r2SCAN+rVV10 gives CuOF₂ (space group C2/m, No. 12) a single-crystal elastic constant C11 of 43.3 GPa, a single-crystal elastic constant C12 of 23.7 GPa, a single-crystal elastic constant C13 of 22.6 GPa, a single-crystal elastic constant C22 of 161 GPa, a single-crystal elastic constant C23 of 14.4 GPa and a single-crystal elastic constant C33 of 21.8 GPa.
r2SCAN meta-GGA gives HgAs2O6 (space group P-31m) an electric field gradient Vzz at As of 1.85 ×10²¹ V/m², an As quadrupolar asymmetry parameter ηQ of 0.00, an unsigned quadrupole coupling constant (QCC) of As of 13.9 MHz, a highest ν_NQR(As) of 6.94 MHz, an electric field gradient Vzz at O of -12.8 ×10²¹ V/m² and an O quadrupolar asymmetry parameter ηQ of 0.53.
r2SCAN meta-GGA predicts that Mg₃In₂Ga₄ (space group C2/c, No. 15) has a formation energy of -0.1 eV atom⁻¹.
r2SCAN+U gives Rb₂Y₂NpO₆ (space group C2/m, No. 12) an energy above the hull (EAH) of 30 meV per atom and a density of 5.43 g/cm3.
r2SCAN meta-GGA predicts that YMg₂Pt₃ (space group P4/mmm, No. 123) has a mean Bader charge on yttrium atoms of 1.74 e, a mean Bader charge on magnesium atoms of 1.62 e and a mean Bader charge on platinum atoms of -1.66 e.
r2SCAN meta-GGA predicts that Bi₄ZnO₉ (space group P2/c, No. 13) has a B0 of 87 GPa.
r2SCAN+U gives cubic CsMnF₃ (space group Pm3̄m, No. 221) a Pugh's ratio B/G of 2.02, a longitudinal acoustic velocity of 4.75 km/s, a speed of sound (transverse waves) of 2.59 km/s, an average sound velocity of 2.89 km/s, a Debye temperature TD of 340 K and an amorphous limit of the lattice thermal conductivity of 0.86 W m-1 K-1.
r2SCAN+rVV10 predicts that Tl₅GaBr₆ (space group C2/m, No. 12) has a shortest Ga–Br bond length of 3.13 Å and a shortest Tl–Br bond length of 3.26 Å.
r2SCAN meta-GGA predicts that Y₄P₃Te (space group P6₃/mmc, No. 194) has a single-crystal elastic constant C11 of 152 GPa, a single-crystal elastic constant C12 of 45.7 GPa, a single-crystal elastic constant C13 of 53.2 GPa, a single-crystal elastic constant C33 of 143 GPa and a single-crystal elastic constant C44 of 68.4 GPa.
r2SCAN meta-GGA predicts that SrNiAl₄ (space group Cmcm, No. 63) has a bare intraband plasma frequency ħω_p of 4.83 eV, a minimum Drude plasma frequency over polarization directions of 3.54 eV, a lowest volume plasmon energy Ep of 14.02 eV, a plasmonic figure of merit −ε′/ε″ at 633 nm of 0.28, a solar absorptivity of the opaque material of 35 % and a visible light transmission (VLT) through a 10 nm film of 21 %.
r2SCAN+rVV10 predicts that C₂₄H₂₀O₄PRe (space group I4̄, No. 82) has an electric field gradient Vzz at O of 2.37 ×10²¹ V/m², an O quadrupolar asymmetry parameter ηQ of 0.10, an unsigned quadrupole coupling constant (QCC) of O of 1.46 MHz and a highest ν_NQR(O) of 0.439 MHz.
r2SCAN+U predicts that Ca₃Fe₂O₇ (space group Cmc2₁, No. 36) has an average QTAIM atomic volume of Ca of 11.6 Å³, an average QTAIM atomic volume of Fe of 6.6 Å³ and an average QTAIM atomic volume of O of 12.8 Å³.
r2SCAN meta-GGA predicts that Cs₃ZnF₆ (space group C2/m, No. 12) has a Drude plasma frequency of 1.30 eV, a root mean square (RMS) electron velocity on the Fermi surface of 1.68 ×10⁵ m/s, a bulk resistivity × electron mean free path of 50.2 ×10⁻¹⁶ Ω m², a lowest plasma frequency ωp of 1.28 eV, a largest principal value of ωp of 1.33 eV and a resistivity scaling figure of merit ρλ for the best axis of 48.0 ×10⁻¹⁶ Ω m².
r2SCAN+U+rVV10 gives Ni(NH₃)₆(I₃)₂ (space group C2/c, No. 15) an I 5p PDOS per atom integrated over occupied states of 5.2 and an occupied I 5p band center relative to the valence band maximum of -1.62 eV.
r2SCAN+rVV10 gives NaSr₂BiS₄ (space group Imma, No. 74) an electron effective mass for density of states calculations of 0.87 m₀, an effective conduction band density of states (300 K) of 2e+19 per cm³, a spacing of the two lowest CBs of 0.79 eV, a hole eff. mass of 1.3 m₀, a hole density-of-states effective mass of 2.4 m₀ and a valence band effective density of states Nv at 300 K of 9.6e+19 per cm³.
r2SCAN meta-GGA gives YScCu₂Sn₂ (space group P3m1, No. 156) a Drude plasma frequency of 1.98 eV, a root mean square (RMS) electron velocity on the Fermi surface of 4.68 ×10⁵ m/s, a bulk resistivity × electron mean free path of 65.0 ×10⁻¹⁶ Ω m², a lowest plasma frequency ωp of 1.33 eV, a largest principal value of ωp of 2.23 eV and a resistivity scaling figure of merit ρλ for the best axis of 52.6 ×10⁻¹⁶ Ω m².